Simulation summary

| Crystal | Symmetry | System | Theory | Remark | Result |
|---|---|---|---|---|---|
| NbN | Fm3̄m | - | PBEsol | doubtful | ⟨v_F⟩ 8.461 10⁵ m/s |
| CdI2-type SnSe₂ | - | - | LDA | - | stiffness matrix element C33 30.54 GPa; stiffness matrix element C44 11.51 GPa; Poisson's ratio ν_H in the Hill approximation 0.268 |
| HfZrCl₈ | P1̄ | (100) biaxial strain, ε = -2.4% | PBE+D3(BJ) | doubtful | electron band mass 4.26 m₀ |
| Sb₂AlP₃ | P6̄m2 | at the lattice parameters of Sb₂GaP₃ | PBEsol | - | DOS within ~0.2 eV of E_F 0.320 states/eV per atom |